Task: estimate the DFT (r2SCAN) result for AgScGeS4 (I-4).
Answer: harmonic average of the effective mass of holes over crystal directions 2.021 m_e

Task: estimate the DFT (LDA) result for thortveitite-type scandium digermanate (remark: doubtful: it includes the strain energy of another functional's geometry).
Answer: E_form -2.8 eV atom⁻¹

Task: estimate the optPBE-vdW result for HfV2CN2 (I4mm).
Answer: density of electronic states g(E) within roughly 0.2 eV on either side of the Fermi level 0.602 states/eV per atom

Q: What does DFT (LDA) give for Ni2CuIn (I4/mmm)?
A: The E_form is -0.1 eV atom⁻¹.

Q: What does HISS give for In3AlBi4 (R3m)?
A: The theoretical band-gap energy is 0.0 eV.

Q: What does PET-OMat-S (machine-learned potential) give for Mg3Au4Al (P4/mmm)?
A: The shear modulus (VRH average) is 28.44 GPa, the VRH-averaged elastic modulus E is 76.86 GPa, the C11 is 108.0 GPa, the C12 is 75.47 GPa, the C13 is 75.51 GPa and the C33 is 106.7 GPa.

Q: What does r2SCAN+D4 give for ordered Cd0.25Hg0.25Zn0.5Te (Cm) (remark: doubtful: it includes the strain energy of another functional's geometry)?
A: The E_form is -0.4 eV atom⁻¹.

Q: What does PET-MAD-S 1.6 (machine-learned potential) give for Fr3Cs3H2Cl4 (C2/m)?
A: The E_form is -1.5 eV atom⁻¹.

Task: estimate the DFT (r2SCAN) result for ScZnAlO4 (R3m) (-3.6% uniaxial strain along [0001], other dimensions held).
Answer: mean nearest-neighbor separation 1.891 Å, d_min(Al–first shell) 1.813 Å and d_max from Al to its first coordination shell 1.860 Å

Task: estimate the DFT (LDA) result for Mg2SiS4 (Fd-3m) (remark: doubtful: it includes the strain energy of another functional's geometry).
Answer: E_form -1.2 eV atom⁻¹

Task: estimate the hybrid DFT (HSE06) result for SrAuZn2Sn (I4mm).
Answer: V/N 23 Å³/atom

Task: estimate the hybrid DFT (HSE06) result for ordered Ba0.5Sr0.5F (R-3m).
Answer: shear modulus (VRH average) 16.04 GPa, VRH-averaged elastic modulus E 41.68 GPa, C11 56.91 GPa, C12 25.89 GPa, C13 21.17 GPa and C33 60.75 GPa

Task: estimate the hybrid DFT (HSE06) result for VMoP2 (P-3m1).
Answer: incompressibility 224 GPa

Task: estimate the DFT-PBEsol result for Ba3Ti2Te6 (I4/mmm).
Answer: theoretical density 5.562 g cm⁻³, mean nearest-neighbor separation 2.873 Å, unit cell dimension a 5.304 Å, lattice parameter c 27.03 Å and mean first-shell distance ⟨R⟩ for the Te site 2.700 Å

Task: estimate the rVV10 result for CdI2-type zirconium(IV) telluride (+3% uniaxial strain along [11-20], other dimensions held).
Answer: density of electronic states g(E) within roughly 0.2 eV on either side of the Fermi level 0.294 states/eV per atom, average v_F 3.780 10⁵ m/s, strain energy per atom 5.769 meV atom⁻¹ and longitudinal stress in uniaxial tension (+) or compression (−) 1.959 GPa

Task: estimate the SCAN result for YCu3Ga2 (Cmmm).
Answer: density of electronic states g(E) within roughly 0.2 eV on either side of the Fermi level 0.332 states/eV per atom

Q: What does PBEsol+SOC give for TiSi4C5 (P3m1)?
A: The m_e* is 1.17 m_e.

Task: estimate the DFT (LDA) result for WTi2S5Te (P3m1).
Answer: E_form -1.1 eV atom⁻¹

Task: estimate the hybrid DFT (HSE06) result for MgTa3C (Pm-3m).
Answer: density of electronic states g(E) within roughly 0.2 eV on either side of the Fermi level 0.814 states/eV per atom

Q: What does TM give for TiWInC (P63mc)?
A: The density of electronic states g(E) within roughly 0.2 eV on either side of the Fermi level is 0.401 states/eV per atom.

Task: estimate the r2SCANh result for PbHgSeTe (P3m1).
Answer: theoretical band-gap energy 0.4 eV

Task: estimate the PET-MAD-S 1.6 (machine-learned potential) result for ZrPdIn2 (P4/mmm).
Answer: incompressibility 104 GPa

Q: What does PET-OMat-S (machine-learned potential) give for NiPt2Au9 (C2/m) (-1.5% biaxial strain in the (001) plane) (remark: without LO-TO splitting)?
A: The highest optical phonon frequency at Γ is 163 cm^-1.

Task: estimate the DFT (LDA) result for In5As4Sb (Imm2) (remark: doubtful: it includes the strain energy of another functional's geometry).
Answer: E_form -0.2 eV atom⁻¹

Q: What does SevenNet-0 (machine-learned potential) give for KY2F7 (Cmmm)?
A: The E_form is -3.9 eV atom⁻¹.

Task: estimate the hybrid DFT (HSE06) result for ScInO3 (Pmn21) (remark: doubtful: it includes the strain energy of another functional's geometry).
Answer: alloy formation enthalpy from the Pnma parent compounds Sc2O3 and In2O3 19.09 meV atom⁻¹

Task: estimate the hybrid DFT (HSE06) result for Ba2HgO2Br2 (C2/m) (-1.2% uniaxial strain along [001]).
Answer: theoretical direct band gap 5.096 eV

Q: What does DFT-PBEsol give for Sc2CuAgSe4 (Cm) (remark: doubtful)?
A: The ε_∞ (isotropic average) is 11.74 and the directionally averaged long-wavelength refractive index is 3.426.

Task: estimate the MACE-MPA-0 (machine-learned potential) result for Ni2PtAl3 (Cmmm).
Answer: V/N 13 Å³/atom

Q: What does optPBE-vdW give for TiSn3S3Se5 (P3m1) (+1.6% uniaxial strain along [1-100])?
A: The V/N is 26 Å³/atom.

Q: What does DFT (r2SCAN) give for CaWO4 (I41/a) (+2% uniaxial strain along [001], other dimensions held)?
A: The strain energy per atom is 2.071 meV atom⁻¹ and the longitudinal stress in uniaxial tension (+) or compression (−) is 2.490 GPa.

Q: What does hybrid DFT (HSE06) give for TaTe4 (tantalum tetratelluride) (P4/mcc) (+0.8% uniaxial strain along [001])?
A: The strain energy per atom is 0.535 meV atom⁻¹ and the longitudinal stress in uniaxial tension (+) or compression (−) is 0.763 GPa.